First-principles data

Crystal, Symmetry, Case, Method, Result
AlS7VY3, P63, calculated at 300 K, r²SCAN, "κ_L,a 1.7 W/mK; b-direction phonon thermal conductivity k_ph 1.7 W/mK; c-axis phonon thermal conductivity k_ph 3.1 W/mK"
FeNa4O6Pt, C2, calculated at 300 K, r2SCAN+U, phononic part of the thermal conductivity 5.2 W/mK; lattice contribution to thermal conductivity in the isotopically pure limit 5.2 W/mK; lattice thermal conductivity κ_L for 100 nm grains 3.8 W/mK; thermal diffusivity α (lattice only) 1.7 mm²/s; volumetric heat capacity at constant volume 3.05 MJ/(m³ K); heat-capacity-weighted anharmonic linewidth (% of frequency) 2.1